Q: What does DFT (r2SCAN) give for a neutral vacant iridium site (VIr) in WFeIr2 in Cmcm (Ir-rich)?
A: The defect formation enthalpy ΔHf is 2.94 eV.